{"compound": "low-density amorphous structure of InGaZnO4 at 5.53 grams per cubic centimetre", "system": "O atom (neighbours Ga at 1.85 Å (which has 4 O), Ga at 1.87 Å (4 O), Zn at 2.02 Å (4 O)), defect-free, quenched sample 2", "method": "DFT-r2SCAN", "remark": "not checked against measurements; a learned potential made the glass", "initial-state O 1s core-level shift (CLS) from the mean O binding energy in the defect-free film [eV]": 0.29}